Calculated properties

Ge_2O≡Ge• dangling bond with added SH, near the HfO₂/Ge(001) interface, at a depth of 0.3 Å in Ge, measured from interface 2 between its lower (001) face and HfO₂
functional: r²SCAN
remark: one site in one model; one charge is only metastable; a lower structure may be missing; the passivant also bonds to other atoms; the same calculation in HSE06 missed its lab check
E(+2/+1) − EV, with EV of Ge: 0.39 eV

interstitial hydrogen near the GeO₂/Ge(110) heterointerface, d = 1.3 Å from interface 2 into a-GeO₂, bonding: 1 O (q = +1), 1 O (q = -1)
functional: HISS
remark: one site in one model; a metastable level in HSE06; its rebonding leaves an atom further out short of a bond; the H stays a proton, with its electrons on the stack's own atoms; its depth differs with its charge; the same calculation in HSE06 missed its lab check
E(0/-1) − EV, with EV of Ge: 0.84 eV

Ge dangling bond with two Ge back bonds and one O back bond near the Ge(001)/Al₂O₃ interface after Cl addition, at a depth of 0.2 Å in Ge, measured from interface 2 between its lower (001) face and Al₂O₃
functional: HSE06
remark: one site in one model; one charge is only metastable; a lower structure may be missing; this method missed its lab check
E(0/-1) − EV, with EV of Ge: 0.90 eV
E(0/-2) − EV, with EV of Ge: 0.77 eV

V_Ge near the pseudomorphic Ge/Si(001) interface, 5.1 Å into Ge from interface 1, 4-fold Ge-coordinated site
functional: TASK
remark: one site in one model; the same calculation in HSE06 missed its lab check
E(-1/-2) − EV, with EV of Ge: 0.24 eV